Computed values

## amorphous InGaZnO4 of low density (5.24 g/cm³), Ga atom (bonded to 4 O; 2.54 Å from the defect) at interstitial H (charge -1; as a hydroxyl; nearest metals Zn at 2.5 Å, Ga at 2.5 Å, In at 2.6 Å, In at 2.7 Å and Zn at 3.0 Å)
HSE06 on r2SCAN geometries results
remark: such values missed their lab check; a learned potential made the glass; metals trap two of the electrons, and in HSE06 such forms are almost never as stable as charge +1; includes a lasting rearrangement of the glass
nuclear quadrupole coupling constant C_Q of ⁷¹Ga: -23.0 MHz

## amorphous InGaZnO_x (In/Ga/Zn molar ratio 1/3/2), Ga atom (bonded to 4 O; 3.85 Å from the defect) at an O vacancy holding one H (charge -1; as H on metal; the missing O was bonded to 2 Ga and 1 Zn; nearest metals Zn at 1.2 Å, Ga at 1.8 Å, Ga at 2.2 Å, Zn at 3.1 Å and Zn at 3.6 Å)
LAK on r2SCAN geometries results
remark: such values missed their lab check; a learned potential made the glass; metals trap two of the electrons, and in HSE06 such forms are almost never as stable as charge +1; includes a lasting rearrangement of the glass
nuclear quadrupole coupling constant C_Q of ⁷¹Ga: -22.9 MHz

## non-crystalline Ga2O3, Ga atom (bonded to 5 O; 3.43 Å from the defect) at interstitial H (charge +1; as a hydroxyl; nearest metals Ga at 2.4 Å, Ga at 2.6 Å, Ga at 2.6 Å, Ga at 3.1 Å and Ga at 3.4 Å)
DFT-r2SCAN results
remark: such values missed their lab check; a learned potential made the glass; includes a lasting rearrangement of the glass
nuclear quadrupole coupling constant C_Q of ⁷¹Ga: -13.5 MHz
η (EFG): 0.70

## amorphous InGaZnO_x (In/Ga/Zn molar ratio 1/3/6), Ga atom (bonded to 4 O; 3.55 Å from the defect) at an O vacancy holding one H (charge -1; as H on metal; the missing O was bonded to 1 In, 1 Ga and 2 Zn; nearest metals Ga at 1.9 Å, Zn at 2.0 Å, Zn at 2.3 Å, In at 2.9 Å and Zn at 3.5 Å)
DFT-r2SCAN results
remark: such values missed their lab check; a learned potential made the glass; it may ionize in a larger cell; metals trap two of the electrons, and in HSE06 such forms are almost never as stable as charge +1
nuclear quadrupole coupling constant C_Q of ⁷¹Ga: 23.8 MHz
η (EFG): 0.75

## amorphous InGaZnO_x (In/Ga/Zn molar ratio 1/2/1), Ga atom (neighbours O at 1.83, 1.85, 1.87 and 1.87 Å; nearest metal Zn at 2.87 Å; 2.39 Å from the defect) at interstitial H (charge +1; as a hydroxyl; nearest metals Ga at 2.4 Å, Zn at 2.7 Å, In at 2.7 Å, Ga at 2.8 Å and In at 3.0 Å)
DFT-r2SCAN results
remark: such values missed their lab check; a learned potential made the glass
nuclear quadrupole coupling constant C_Q of ⁷¹Ga: 22.7 MHz
η (EFG): 0.67

## amorphous InGaZnO_x (In/Ga/Zn molar ratio 2/1/1), Ga atom (bonded to 5 O; 3.26 Å from the defect) at interstitial H (charge -1; as a hydroxyl; nearest metals In at 2.5 Å, In at 2.7 Å, Zn at 2.8 Å, Zn at 2.8 Å and In at 2.9 Å)
LAK on r2SCAN geometries results
remark: such values missed their lab check; a learned potential made the glass; the structure isn't a minimum in HSE06; metals trap two of the electrons, and in HSE06 such forms are almost never as stable as charge +1; includes a lasting rearrangement of the glass
nuclear quadrupole coupling constant C_Q of ⁷¹Ga: 15.2 MHz

## amorphous In-Ga-Zn oxide (In:Ga:Zn = 4:1:1), Ga atom (bonded to 5 O; 3.67 Å from the defect) at interstitial H (charge +1; as a hydroxyl; nearest metals Ga at 2.5 Å, In at 2.5 Å, In at 2.5 Å, Zn at 2.7 Å and In at 3.3 Å)
HSE06 on r2SCAN geometries results
remark: such values missed their lab check; a learned potential made the glass
nuclear quadrupole coupling constant C_Q of ⁷¹Ga: -14.4 MHz

## amorphous InGaZnO_x (In/Ga/Zn molar ratio 2/2/1), Ga atom (bonded to 4 O at 1.84 to 1.87 Å) (the lower in coupling of 2 such), quenched structure 5, no defects
r2SCAN with semicore states results
remark: such values missed their lab check; a learned potential made the glass
nuclear quadrupole coupling constant C_Q of ⁷¹Ga: -11.0 MHz

## a-In-Ga-O (cation ratio In:Ga = 1:5), Ga atom (bonded to 4 O; 2.97 Å from the defect) at interstitial H (charge -1; as a hydroxyl; nearest metals Ga at 2.4 Å, Ga at 2.4 Å, In at 2.5 Å, In at 2.6 Å and Ga at 3.0 Å)
DFT-r2SCAN results
remark: such values missed their lab check; a learned potential made the glass; metals trap two of the electrons, and in HSE06 such forms are almost never as stable as charge +1
nuclear quadrupole coupling constant C_Q of ⁷¹Ga: 9.6 MHz
η (EFG): 0.54

## amorphous InGaZnO_x (In/Ga/Zn molar ratio 1/1/4), Ga atom (bonded to 4 O; 3.19 Å from the defect) at interstitial H (charge -1; as H on metal; nearest metals Zn at 1.6 Å, Zn at 1.7 Å, Zn at 2.9 Å, Ga at 3.2 Å and In at 3.5 Å)
HSE06 on r2SCAN geometries results
remark: such values missed their lab check; a learned potential made the glass; usually not the lowest form at this charge; includes a lasting rearrangement of the glass
nuclear quadrupole coupling constant C_Q of ⁷¹Ga: 20.4 MHz

## amorphous InGaZnO_x (In/Ga/Zn molar ratio 1/4/1), Ga atom (bonded to 4 O at 1.82 to 1.93 Å), quenched structure 1, no defects
LAK on r2SCAN geometries results
remark: such values missed their lab check; a learned potential made the glass
nuclear quadrupole coupling constant C_Q of ⁷¹Ga: 10.2 MHz

## a-In-Ga-O (cation ratio In:Ga = 1:1), Ga atom (bonded to 4 O; 3.35 Å from the defect) at interstitial H (charge -1; as a hydroxyl; nearest metals Ga at 2.5 Å, In at 2.6 Å, Ga at 2.8 Å, In at 3.2 Å and In at 3.3 Å)
HSE06 on r2SCAN geometries results
remark: such values missed their lab check; a learned potential made the glass; metals trap two of the electrons, and in HSE06 such forms are almost never as stable as charge +1
nuclear quadrupole coupling constant C_Q of ⁷¹Ga: -24.5 MHz

## amorphous In-Ga-Zn oxide (In:Ga:Zn = 1:1:2), Ga atom (bonded to 4 O; 3.69 Å from the defect) at an O vacancy (charge 0; the missing O was bonded to 2 Ga and 1 Zn; nearest metals Ga at 1.5 Å, Ga at 1.8 Å, Ga at 3.2 Å, Zn at 3.3 Å and Zn at 3.4 Å)
DFT-r2SCAN results
remark: such values missed their lab check; a learned potential made the glass; includes a lasting rearrangement of the glass
nuclear quadrupole coupling constant C_Q of ⁷¹Ga: 12.1 MHz
η (EFG): 0.57

## amorphous Ga-Zn oxide (Ga:Zn = 5:1), Ga atom (bonded to 4 O; 3.69 Å from the defect) at an O vacancy holding two H (charge 0; as two H on metals; the missing O was bonded to 3 Ga; nearest metals Ga at 1.6 Å, Ga at 2.0 Å, Ga at 2.1 Å, Ga at 3.5 Å and Ga at 3.5 Å)
LAK on r2SCAN geometries results
remark: such values missed their lab check; a learned potential made the glass
nuclear quadrupole coupling constant C_Q of ⁷¹Ga: 27.5 MHz

## a-Ga-Zn-O (cation ratio Ga:Zn = 1:2), Ga atom (bonded to 4 O; 2.29 Å from the defect) at interstitial H (charge -1; as a hydroxyl; nearest metals Ga at 2.3 Å, Zn at 2.4 Å, Ga at 2.7 Å, Ga at 2.8 Å and Zn at 2.9 Å)
DFT-r2SCAN results
remark: such values missed their lab check; a learned potential made the glass; metals trap two of the electrons, and in HSE06 such forms are almost never as stable as charge +1
nuclear quadrupole coupling constant C_Q of ⁷¹Ga: 21.0 MHz
η (EFG): 0.86